Calculated properties

Q: What does r2SCAN+rVV10 give for RbTaCl6 (space group C2/c)?
A: The Rb RMS displacement per axis at 0 K is 0.062 Å, the Ta RMS displacement per axis at 0 K is 0.038 Å and the Cl RMS displacement per axis at 0 K is 0.064 Å.

Q: What does r2SCAN+rVV10 give for VSbSe3 (space group Pnma, No. 62)?
A: The V RMS displacement per axis at 0 K is 0.044 Å, the Sb RMS displacement per axis at 0 K is 0.044 Å and the Se RMS displacement per axis at 0 K is 0.043 Å.

Task: estimate the r2SCAN+rVV10 result for AsO2 (space group Pnma).
Answer: As RMS displacement per axis at 0 K 0.040 Å and O RMS displacement per axis at 0 K 0.062 Å

Task: estimate the r2SCAN+U result for CoPtRuO6 (space group P-31c, No. 163).
Answer: Co RMS displacement per axis at 0 K 0.040 Å, Pt RMS displacement per axis at 0 K 0.026 Å, Ru RMS displacement per axis at 0 K 0.032 Å and O RMS displacement per axis at 0 K 0.053 Å

Q: What does r2SCAN+U+rVV10 give for K3VBr6 (space group R-3c, No. 167)?
A: The K RMS displacement per axis at 0 K is 0.069 Å, the V RMS displacement per axis at 0 K is 0.047 Å and the Br RMS displacement per axis at 0 K is 0.054 Å.

Q: What does r²SCAN give for Na2Tl2B10O17 (space group C2/c, No. 15)?
A: The Na RMS displacement per axis at 0 K is 0.069 Å, the Tl RMS displacement per axis at 0 K is 0.050 Å, the B RMS displacement per axis at 0 K is 0.055 Å and the O RMS displacement per axis at 0 K is 0.062 Å.

Task: estimate the r²SCAN result for monoclinic Sm2MoO6.
Answer: Sm RMS displacement per axis at 0 K 0.031 Å, Mo RMS displacement per axis at 0 K 0.033 Å and O RMS displacement per axis at 0 K 0.057 Å

Task: estimate the r2SCAN+U result for CuMn2(PO4)3 (space group P-1, No. 2).
Answer: Cu RMS displacement per axis at 0 K 0.045 Å, Mn RMS displacement per axis at 0 K 0.038 Å, P RMS displacement per axis at 0 K 0.039 Å and O RMS displacement per axis at 0 K 0.060 Å

Task: estimate the r²SCAN result for BaNdGaO4 (space group P212121).
Answer: Ba RMS displacement per axis at 0 K 0.037 Å, Nd RMS displacement per axis at 0 K 0.032 Å, Ga RMS displacement per axis at 0 K 0.036 Å and O RMS displacement per axis at 0 K 0.061 Å

Q: What does r2SCAN+rVV10 give for Ag2InGaTe4 (space group I-4, No. 82)?
A: The Ag RMS displacement per axis at 0 K is 0.054 Å, the In RMS displacement per axis at 0 K is 0.044 Å, the Ga RMS displacement per axis at 0 K is 0.047 Å and the Te RMS displacement per axis at 0 K is 0.042 Å.

Task: estimate the r²SCAN result for perovskite PrRhO3.
Answer: Pr RMS displacement per axis at 0 K 0.032 Å, Rh RMS displacement per axis at 0 K 0.030 Å and O RMS displacement per axis at 0 K 0.055 Å

Q: What does r2SCAN+rVV10 give for GeAsSe (space group C2/m, No. 12)?
A: The Ge RMS displacement per axis at 0 K is 0.043 Å, the As RMS displacement per axis at 0 K is 0.044 Å and the Se RMS displacement per axis at 0 K is 0.048 Å.

Q: What does r²SCAN give for SrCr2As2 (space group I4/mmm, No. 139)?
A: The Sr RMS displacement per axis at 0 K is 0.046 Å, the Cr RMS displacement per axis at 0 K is 0.047 Å and the As RMS displacement per axis at 0 K is 0.043 Å.

Q: What does r²SCAN give for AgIn(SeO4)2 (space group C2/m, No. 12)?
A: The Ag RMS displacement per axis at 0 K is 0.053 Å, the In RMS displacement per axis at 0 K is 0.038 Å, the Se RMS displacement per axis at 0 K is 0.038 Å and the O RMS displacement per axis at 0 K is 0.067 Å.

Q: What does r2SCAN+rVV10 give for MgCdSeS (space group R3m)?
A: The Mg RMS displacement per axis at 0 K is 0.061 Å, the Cd RMS displacement per axis at 0 K is 0.047 Å, the Se RMS displacement per axis at 0 K is 0.046 Å and the S RMS displacement per axis at 0 K is 0.055 Å.

Q: What does r²SCAN give for Cu2HgGeTeS3 (space group Cm, No. 8)?
A: The Cu RMS displacement per axis at 0 K is 0.054 Å, the Hg RMS displacement per axis at 0 K is 0.045 Å, the Ge RMS displacement per axis at 0 K is 0.042 Å, the Te RMS displacement per axis at 0 K is 0.039 Å and the S RMS displacement per axis at 0 K is 0.052 Å.